Calculated properties

Crystal  Symmetry  Case  experiment  Theory  Remark  Result
Fe4 Mn3 O12 Tl1  C2/m  -  -  PBE+U  -  length of lattice vector a 10.65 Å; lattice parameter b 7.564 Å; c-axis lattice parameter 7.528 Å; conventional-cell β 134.8 deg
WZ indium arsenide  -  -  a = 4.274 Å (wurtzite); InAs (zincblende, F-43m): density = 5.67 g/cm³ (300 K)  GGA-PBEsol  -  length of lattice vector a 4.288 Å; c-axis lattice parameter 7.048 Å; crystallographic density D_x 5.615 g/cm^3; mean nearest-neighbour (NN) spacing 2.630 Å
YSc2In2N5  Imm2  +1% biaxial strain in the (001) plane  -  r²SCAN  -  length of lattice vector a 3.318 Å; lattice parameter b 4.727 Å; c-axis lattice parameter 16.26 Å; crystallographic density D_x 6.231 g/cm^3; mean nearest-neighbour (NN) spacing 2.293 Å; shortest Sc–neighbor distance in the first coordination shell 2.269 Å
tetragonal lanthanum oxychloride  -  -  a = 4.11, c = 6.86 Å (PbFCl type), density = 5.41 g/cm³  GGA-PBE  -  length of lattice vector a 4.129 Å; c-axis lattice parameter 6.986 Å; crystallographic density D_x 5.307 g/cm^3; mean nearest-neighbour (NN) spacing 2.661 Å
2H-zinc selenide  -  -  a = 3.98, c = 6.53 Å (wurtzite), density = 5.26 g/cm³ (wurtzite, 300 K)  PBE+D3(BJ)  -  length of lattice vector a 3.993 Å; c-axis lattice parameter 6.571 Å; crystallographic density D_x 5.283 g/cm^3; mean nearest-neighbour (NN) spacing 2.451 Å; minimum Zn–neighbor distance d_min 2.451 Å
C1 Cr4 Mo4 N7  P3m1  biaxially strained by +2.4% in the (0001) plane  -  GGA-PBE  doubtful  length of lattice vector a 2.851 Å; c-axis lattice parameter 21.53 Å; crystallographic density D_x 7.691 g/cm^3; mean nearest-neighbour (NN) spacing 2.102 Å; shortest Cr–neighbor distance in the first coordination shell 2.061 Å; longest Cr–X distance (X = first-shell neighbor) 2.084 Å
KInHf2O6  P4/mmm  at 7.5 GPa  -  r²SCAN  -  length of lattice vector a 4.006 Å; c-axis lattice parameter 8.007 Å; crystallographic density D_x 7.843 g/cm^3; mean nearest-neighbour (NN) spacing 2.151 Å; shortest In–neighbor distance in the first coordination shell 2.613 Å; longest In–X distance (X = first-shell neighbor) 2.833 Å
Hf3 P2 S3  P-62m  biaxially strained by -0.5% in the (0001) plane  -  GGA-PBE  -  length of lattice vector a 7.077 Å; c-axis lattice parameter 3.575 Å; crystallographic density D_x 7.427 g/cm^3; mean nearest-neighbour (NN) spacing 2.562 Å; shortest Hf–neighbor distance in the first coordination shell 2.481 Å; longest Hf–X distance (X = first-shell neighbor) 2.803 Å
Br6 Cs2 Li1 Sb1  Amm2  -  -  GGA-PBE  -  length of lattice vector a 11.97 Å; lattice parameter b 7.930 Å; c-axis lattice parameter 7.996 Å; crystallographic density D_x 3.824 g/cm^3; mean nearest-neighbour (NN) spacing 2.925 Å; shortest Li–neighbor distance in the first coordination shell 2.788 Å
Hg1 Pb4 Pd1  I422  -  -  r²SCAN  -  length of lattice vector a 7.439 Å; c-axis lattice parameter 5.724 Å; crystallographic density D_x 11.91 g/cm^3; mean nearest-neighbour (NN) spacing 3.049 Å; shortest Pd–neighbor distance in the first coordination shell 2.862 Å; longest Pd–X distance (X = first-shell neighbor) 3.142 Å
F6 Na1 Ni2  P42nm  -  -  PBE+U  -  length of lattice vector a 4.803 Å; c-axis lattice parameter 9.406 Å
HfTi3C2N2  Pmm2  +1.5% uniaxial strain along [010]  -  GGA-PBEsol  -  length of lattice vector a 3.066 Å; lattice parameter b 4.382 Å; c-axis lattice parameter 6.141 Å; crystallographic density D_x 7.528 g/cm^3; mean nearest-neighbour (NN) spacing 2.144 Å; shortest C–neighbor distance in the first coordination shell 2.115 Å